| compound | space group | system | method | remark | result | experimental value |
|---|---|---|---|---|---|---|
| K4BaSi3O9 | Ama2 | - | r2SCAN meta-GGA | - | powder d 0.26 pm/V; largest d with pump and harmonic polarised alike 0.61 pm/V; Miller ratio 0.068 pm/V | - |
| LuB2C | Pbam, No. 55 | - | r2SCAN meta-GGA | - | nearest neighbours (B–C) 1.59 Å; nearest neighbours (Lu–C) 2.51 Å | - |
| AgZn2AlSe4 | I-42m, No. 121 | at 300 K | r2SCAN meta-GGA | - | lattice thermal conductivity within one 100 nm grain (a) 1.9 W/(m K); lattice thermal conductivity within one 100 nm grain (b) 1.9 W/(m K); lattice thermal conductivity within one 100 nm grain (c) 1.5 W/(m K) | - |
| Cs2LiY(BH4)6 | Fm-3 | - | r2SCAN meta-GGA | without LO-TO splitting | highest zone-center phonon 2505 cm-1 | - |
| Sn3F8 | P21/c | - | r2SCAN+rVV10 | - | energy above hull 0.0 meV/atom; cohesive energy 4.21 eV/atom; density 5.12 g/cm³; formation energy with spin-orbit coupling -2.607 eV/atom | - |
| MgMoTeO6 | P2_12_12, No. 18 | positive charge carriers (holes) | HSE06 + SOC | - | Seebeck coefficient at 900 K (doping 1e+18 per cm³) 849 μV/K; Seebeck coefficient at 900 K (doping 1e+19 per cm³) 651 μV/K; Seebeck coefficient at 900 K (doping 1e+20 per cm³) 452 μV/K; Seebeck coefficient at 900 K (doping 1e+21 per cm³) 252 μV/K | - |
| InMoSbO6 | P4_2nm, No. 102 | - | r2SCAN meta-GGA | - | highest phonon frequency 748 cm-1; highest longitudinal phonon frequency at gamma 746 cm-1; mean phonon frequency 371 cm-1; Debye temperature of the mean phonon frequency 711 K; widest phonon gap 0 cm-1; zero point energy 68.9 meV/atom | - |
| Sr2SiO4 | Fddd, No. 70 | at 300 K | r2SCAN meta-GGA | - | lattice thermal conductivity (a) 4.0 W/(m K); lattice thermal conductivity (b) 5.5 W/(m K); lattice thermal conductivity (c) 4.1 W/(m K) | - |
| Lu4Zr3O12 | P1, No. 1 | at 300 K | r2SCAN meta-GGA | - | frequency below which heat is carried in 100 nm grains (50%) 57 cm-1; frequency below which heat is carried in 100 nm grains (90%) 205 cm-1 | - |
| B1 SrO | - | - | r2SCAN meta-GGA | - | highest phonon frequency 470 cm-1; highest longitudinal phonon frequency at gamma 470 cm-1; mean phonon frequency 223 cm-1; Debye temperature of the mean phonon frequency 427 K; widest phonon gap 0 cm-1; zero point energy 41.4 meV/atom | zone-centre LO phonon 14.47 THz (rock salt, 300 K, inelastic neutron scattering), Debye temperature 438.5 K (rock salt, 296 K, from elastic constants, Hill average of single-crystal elastic constants, ultrasonic pulse) |
| alpha-MnMoO4-type CrVO4 | - | at 300 K | r2SCAN+U | - | lattice thermal conductivity within one 100 nm grain (a) 5.7 W/(m K); lattice thermal conductivity within one 100 nm grain (b) 5.0 W/(m K); lattice thermal conductivity within one 100 nm grain (c) 6.1 W/(m K) | - |
| Ba3MoO6 | P21/c | electrons | HSE06 + SOC | - | highest power factor over relaxation time (300 K) 11 ×10¹⁰ W/(m K² s); highest power factor over relaxation time (600 K) 28 ×10¹⁰ W/(m K² s); highest power factor over relaxation time (900 K) 36 ×10¹⁰ W/(m K² s) | - |
| SnGeS3 | P21/c | holes | r2SCAN + SOC | - | highest power factor over relaxation time (300 K) 5.0 ×10¹⁰ W/(m K² s); highest power factor over relaxation time (600 K) 14 ×10¹⁰ W/(m K² s); highest power factor over relaxation time (900 K) 23 ×10¹⁰ W/(m K² s) | - |
| Fe2GeO4 | I4_1/a, No. 88 | at 300 K | r2SCAN+U | - | lattice thermal conductivity (a) 14 W/(m K); lattice thermal conductivity (b) 14 W/(m K); lattice thermal conductivity (c) 13 W/(m K) | - |
| BiScSe3 | R3m, No. 160 | - | r2SCAN+rVV10 | - | highest phonon frequency 279 cm-1; highest longitudinal phonon frequency at gamma 279 cm-1; mean phonon frequency 134 cm-1; Debye temperature of the mean phonon frequency 257 K; widest phonon gap 0 cm-1; zero point energy 24.9 meV/atom | - |
| CaPdF6 | R-3, No. 148 | - | r2SCAN meta-GGA | - | strongest Raman line 593 cm-1; strongest Raman line percent of area 40; strongest Raman line efficiency 230 ×10⁻⁹ per cm per sr; total Raman efficiency 580 ×10⁻⁹ per cm per sr; mean electronic permittivity 2.58 | - |
| Sb2S3 | P21/m | - | r2SCAN and r2SCAN+rVV10 | has imaginary modes | electronic permittivity 13.3; refractive index 3.65; birefringence 1.516; reflectance below the gap 0.325; electronic polarisability 24.2 Å³ per formula unit; highest polar longitudinal frequency 341 cm-1 | Sb2S3 (Pnma): electronic permittivity 9.5 (along c, 320 K, infrared reflectance), refractive index 3.308 (at 1550 nm, crystalline state, ellipsometry); Sb2S3 (stibnite, Pnma): size of the birefringence 0.37 (single crystal, at 431 nm, difference of two measured principal indices) |
| SrGe2O5 | Cmce | - | r2SCAN meta-GGA | - | electron Frohlich coupling 1.99; electron polaron binding 112 meV; electron polaron mass 0.46 m_e; hole Frohlich coupling 6.50; mean longitudinal polar phonon 55 meV | - |
| Cd4TeS3 | R3m, No. 160 | - | HSE06 + SOC | - | undoped conductivity over relaxation time (a, 300 K) 0.0011 ×10¹⁸ per Ω m s; undoped conductivity over relaxation time (a, 600 K) 0.091 ×10¹⁸ per Ω m s; undoped conductivity over relaxation time (a, 900 K) 0.47 ×10¹⁸ per Ω m s; undoped conductivity over relaxation time (c, 300 K) 0.00064 ×10¹⁸ per Ω m s; undoped conductivity over relaxation time (c, 600 K) 0.055 ×10¹⁸ per Ω m s; undoped conductivity over relaxation time (c, 900 K) 0.29 ×10¹⁸ per Ω m s | - |
| Sr2V3O8(OH) | P2_1/m, No. 11 | - | HSE06 hybrid DFT | - | electronic permittivity 3.64; refractive index 1.91; birefringence 0.080; reflectance below the gap 0.097; electronic polarisability 21.2 Å³ per formula unit | - |
| PbHfS3 | Pnma, No. 62 | - | r2SCAN+rVV10 | - | mean on site force constant (Pb) 67 N/m; mean on site force constant (Hf) 172 N/m; mean on site force constant (S) 119 N/m | - |
| NdAg2Ge2 | I4/mmm, No. 139 | - | r2SCAN meta-GGA | - | rms displacement along one axis at 298 K (Nd) 0.087 Å; rms displacement along one axis at 298 K (Ag) 0.104 Å; rms displacement along one axis at 298 K (Ge) 0.091 Å | - |
| Ba2Cu2HfSe5 | C2/m, No. 12 | positive charge carriers (holes) | HSE06 + SOC | - | highest power factor over relaxation time (300 K) 5.8 ×10¹⁰ W/(m K² s); highest power factor over relaxation time (600 K) 18 ×10¹⁰ W/(m K² s); highest power factor over relaxation time (900 K) 31 ×10¹⁰ W/(m K² s) | - |
| TaVO4 | I4_1md, No. 109 | at 600 K | r2SCAN+U | - | lattice thermal conductivity 5.3 W/(m K); isotopically pure lattice thermal conductivity 5.3 W/(m K); lattice thermal conductivity in 100 nm grains 4.0 W/(m K); lattice thermal diffusivity 1.6 mm²/s; isochoric heat capacity 3.44 MJ/(m³ K); heat capacity weighted anharmonic linewidth percent of frequency 4.1 | - |
| barylite-1O (BaBe2Si2O7) | - | - | r2SCAN meta-GGA | - | rms displacement along one axis at 0 K (Ba) 0.039 Å; rms displacement along one axis at 0 K (Be) 0.058 Å; rms displacement along one axis at 0 K (Si) 0.040 Å; rms displacement along one axis at 0 K (O) 0.054 Å | - |
| La2N2S | C2/c, No. 15 | - | r2SCAN meta-GGA | - | electron Frohlich coupling 1.03; electron polaron binding 44 meV; electron polaron mass 0.59 m_e; hole Frohlich coupling 1.45; hole polaron binding 63 meV; hole polaron mass 1.1 m_e | - |
| inverse spinel Mg2SnO4 | Imma, No. 74 | - | r2SCAN meta-GGA | - | percent change of axes for 1 percent of volume (a) 0.38; percent change of axes for 1 percent of volume (b) 0.27; percent change of axes for 1 percent of volume (c) 0.35 | - |
| RaFe2Se4 | I4/m, No. 87 | at 600 K | r2SCAN+rVV10 | - | median free path (heat carriers) 2.2 nm; median speed (heat carriers) 1.6 km/s; median lifetime (heat carriers) 1.4 ps | - |
| CaTi2O5 | Cmcm, No. 63 | - | r2SCAN meta-GGA | - | electronic permittivity 3.43; ionic permittivity 5.34; refractive index 1.85; birefringence 0.064; reflectance below the gap 0.089; electronic polarisability 12.7 Å³ per formula unit | - |
| Ag2GeTe3 | Cc, No. 9 | positive charge carriers (holes) | r2SCAN + SOC | The undoped crystal's own electrons and holes change the coefficient by 10 μV/K or more up to 10¹⁹ per cm³ at 300 K, up to 10¹⁹ at 600 K and up to 10²⁰ at 900 K, and the second set's often at heavier doping and lower temperature too. Those values, of which some even have their sign reversed, hang on the gap, and on giving electrons and holes the same relaxation time. r2SCAN usually makes a gap too narrow. HSE06 gives these bands a gap of 0.27 eV | Seebeck coefficient at 600 K (doping 1e+18 per cm³) -37 μV/K; Seebeck coefficient at 600 K (doping 1e+19 per cm³) 84 μV/K; Seebeck coefficient at 600 K (doping 1e+20 per cm³) 180 μV/K; Seebeck coefficient at 600 K (doping 1e+21 per cm³) 67 μV/K | - |
| Ge2Se3S | Cm, No. 8 | - | r2SCAN + SOC | - | undoped Seebeck coefficient with scattering by density of states (900 K) -780 μV/K | - |
| LiScO2 | I41/amd | - | r2SCAN meta-GGA | - | mean on site force constant (Li) 51 N/m; mean on site force constant (Sc) 288 N/m; mean on site force constant (O) 180 N/m | - |